DFT results

Sn2Ge2S4TeSe3, sheet, -0.8% biaxial strain in its plane by GGA-PBEsol (remark: doubtful) → vacuum work function 5.5 eV
SnGeBi4Se8, sheet by GGA-PBEsol (remark: doubtful: the k-mesh, or the interpolation on it, may be too coarse) → vacuum work function 5.5 eV
C, sheet by GGA-PBEsol (remark: doubtful) → vacuum work function 4.3 eV
tantalum nickel sulfide (Ta2NiS5), sheet by GGA-PBE → vacuum work function 5.4 eV
NbZrS2Te2, sheet, -2.4% biaxial strain in its plane by DFT-LDA → vacuum work function 4.9 eV
vanadium(IV) telluride (VTe2), sheet by GGA-PBE → vacuum work function 4.6 eV
vanadium niobium oxide VNbO4, sheet by GGA-PBEsol → vacuum work function 7.3 eV
WAsBr, sheet by GGA-PBEsol → vacuum work function 4.4 eV
IrAsI, sheet, +3% biaxial strain in its plane by GGA-PBE (remark: doubtful) → vacuum work function 4.1 eV
MoSTe, sheet by r2SCAN meta-GGA → vacuum work function 4.5 eV
HgGeTe2, sheet, +1.2% biaxial strain in its plane by GGA-PBEsol (remark: doubtful) → vacuum work function 5.0 eV
tungsten rhenium selenide WReSe4, sheet by r2SCAN meta-GGA → vacuum work function 4.9 eV
ZrSiCSn, sheet by PW91 (remark: doubtful) → vacuum work function 4.6 eV
cobalt(IV) oxide (CoO2), sheet, +1.6% uniaxial strain in its plane, at right angles to a shortest lattice vector by DFT-LDA → vacuum work function 8.0 eV
tungsten rhenium oxide WReO6, sheet by GGA-PBEsol (remark: doubtful) → vacuum work function 5.9 eV
tantalum(IV) sulfide (TaS2), sheet, -1.2% biaxial strain in its plane by GGA-PBEsol → vacuum work function 5.9 eV
Sn2GeTe6, sheet by DFT-LDA → vacuum work function 5.3 eV
GeSSe, sheet, -2.4% uniaxial strain in its plane, at right angles to a shortest lattice vector by DFT-LDA (remark: doubtful) → vacuum work function 5.5 eV
VCl3, sheet by revTPSS (remark: not the ground state) → vacuum work function 6.1 eV
zirconium silicon telluride (ZrSiTe), sheet by DFT-LDA → vacuum work function 5.0 eV
tantalum tin selenide TaSnSe4, sheet, -3% uniaxial strain along a shortest lattice vector by GGA-PBEsol → vacuum work function 5.3 eV
NbSe2, sheet, -1% uniaxial strain along a shortest lattice vector by WC → vacuum work function 5.6 eV
ordered FeS0.5Te0.5, sheet by BLYP (remark: doubtful) → vacuum work function 4.1 eV
MoReS3Se, sheet by GGA-PBE (remark: doubtful) → vacuum work function 4.2 eV
elemental antimony (Sb), sheet, +2% biaxial strain in its plane by GGA-PBEsol (remark: doubtful) → vacuum work function 4.0 eV
ReSSe, sheet, on the lattice of VSSe by GGA-PBE → vacuum work function 4.6 eV
Mo2ReS5Se, sheet, +2% uniaxial strain along a shortest lattice vector by GGA-PBE (remark: doubtful) → vacuum work function 4.4 eV
TiMoTe4, sheet, on the lattice of WMoTe4 by GGA-PBEsol → vacuum work function 4.9 eV
HfSnSe2Te2, sheet, -0.5% biaxial strain in its plane by GGA-PBEsol (remark: doubtful) → vacuum work function 5.3 eV
copper(II) oxide (CuO), sheet by PW91 (remark: doubtful: a missing or small moment may come from starting with too little spin, or none) → vacuum work function 4.3 eV
Nb2CO2, sheet, +2% biaxial strain in its plane by GGA-PBE → vacuum work function 5.7 eV
tantalum(IV) selenide (TaSe2), sheet, -3% uniaxial strain along a shortest lattice vector by r2SCAN meta-GGA → vacuum work function 5.5 eV